First-principles data

The initial uptake of dimethylbis(methylcyclopentadienyl)hafnium after the inhibitor aniline (100 Pa; a layer with a one-molecule gap in each cell wherever it stays) on clean W(110) vs. a-Si3N4, σ(NH2) = 4.3 nm⁻², σ(NH) = 4.3 nm⁻² (precursor partial pressure 10 Pa) was studied in transition-state theory on r2SCAN+rVV10 (no better than guessing on published processes) (remark: this method missed its lab check on sticking probabilities; first steps on ideal surfaces, not a film's selectivity; one patch of a glass that a learned potential made; the slab has a lower form; this approach missed its lab check on selectivity; uptake on W(110) may be too high), where its log10 of the uptake rate ratio of W(110) to Si3N4 at 150 °C equals 9.1, its log10 of the uptake rate ratio of W(110) to Si3N4 at 250 °C equals 8.7 and its log10 of the uptake rate ratio of W(110) to Si3N4 at 350 °C equals 8.4.